When Ir(C) in 3C-silicon carbide (q = +1, n_def = 1 × 10²⁰ cm⁻³, no scattering by free carriers) is calculated with r2SCAN + T-matrix and Boltzmann transport (remark: this method missed its lab check on dopants that give free carriers; the defect's scattering is probably a little low), the κL (300 K, defect IFC perturbation only) is 305 W/mK.